Calculated properties

Sr₂ScIn₃O₈ (R-3m, #166) (fixed Sr₂In₃GaO₈ cell) was studied in r²SCAN, where its computed electronic band gap equals 2.75 eV.
Within GW (G0W0@PBE), CsKTi₂O₁₂I₂ (C2, #5) ((001) in-plane biaxial strain of +2.4%) is found to have a computed electronic band gap of 4.28 eV.